Ca2Zr3O8 (P-1), (02-1) surface by r²SCAN (remark: on (02−1), next to O and Zr) -> energy barrier for dissociating gaseous H2 on the surface (r²SCAN) 0.45 eV, H2 dissociation barrier relative to the adsorbed molecule at the r2SCAN level 0.59 eV, r2SCAN transition-state energy for H2 dissociation 0.45 eV, final-state energy for H2 dissociation onto adjacent sites (r2SCAN) -0.36 eV
AuRhMg2Sb2(112) surface (I-42d) by r²SCAN (remark: on the Mg side of (112), nearest to Rh) -> energy barrier for dissociating gaseous H2 on the surface (r²SCAN) 0.13 eV, r2SCAN transition-state energy for H2 dissociation 0.13 eV
Co4SiP3 (Pm), (10-1) surface by r²SCAN (remark: on the P side of (10−1), nearest to Co) -> energy barrier for dissociating gaseous H2 on the surface (r²SCAN) 0.08 eV
RuAs (Pnma), (011) surface by r²SCAN (remark: on (011), with the saddle 0.35 eV below the gas) -> energy barrier for dissociating gaseous H2 on the surface (r²SCAN) 0 eV
Co3GeAs2(011) surface (Pnma) by r²SCAN (remark: on (011), nearest to Co) -> energy barrier for dissociating gaseous H2 on the surface (r²SCAN) 0.08 eV
NiCuZnAl (F-43m), (110) surface by r²SCAN (remark: on (110), nearest to Ni) -> energy barrier for dissociating gaseous H2 on the surface (r²SCAN) 0.15 eV
Th3SrCN3(01-18) surface (R3m) by r²SCAN (remark: on the first side of (01−18), next to Th) -> energy barrier for dissociating gaseous H2 on the surface (r²SCAN) 0.02 eV, r2SCAN transition-state energy for H2 dissociation 0.02 eV
Hf4InS8(0001) surface (R-3m) by r²SCAN (remark: on (0001), next to Hf and S) -> energy barrier for dissociating gaseous H2 on the surface (r²SCAN) 2.3 eV, final-state energy for H2 dissociation onto adjacent sites (r2SCAN) 2.10 eV, r2SCAN transition-state energy for H2 dissociation 2.30 eV